First-principles data

According to HISS, near-interfacial V_O defect with one N atom added, a-HfO₂ on a-Al₂O₃ (in the amorphous Al₂O₃, 0.1 Å away from interface 1) (remark: one site in one model; includes a wider rearrangement of the stack; the same calculation in HSE06 missed its lab check) has an ε(+2/+1) − E_VBM, a-HfO₂ of 2.90 eV and an ε(+1/-1) − E_VBM, a-HfO₂ of 3.02 eV.

According to TASK, interstitial H near the interface of amorphous HfO2 on amorphous SiO2 (4.0 Å into the amorphous HfO2 from interface 1, bonded to 1 O at charge +2, bonded to 3 Hf at charge -1) (remark: one site in one model; a metastable level in HSE06; the H stays a proton, with its electrons on the stack's own atoms; its depth differs with its charge; the same calculation in HSE06 missed its lab check) has an ε(0/-1) − E_VBM, a-HfO₂ of 1.60 eV.